Computed values

1. BaCu₂S₂ [I4/mmm, No. 139]: r2SCAN+rVV10 calculated Kane energy of the transition across the least direct gap 1.57 eV
2. InS [P6₃/mmc, No. 194]: r2SCAN calculated Kane energy of the transition across the least direct gap 2.43 eV, calculated height of the onset of absorption above the band gap 0.15 eV
3. Hg₂B₅O₉Cl·H₂O [P1, No. 1], gap: HSE06, wavelength: 532, thickness: 500: PBEsol calculated Kane energy of the transition across the least direct gap 0.06 eV
4. Cs₃Nb(O₂)₄ [I4̄2m, No. 121]: r2SCAN calculated Kane energy of the transition across the least direct gap 0.06 eV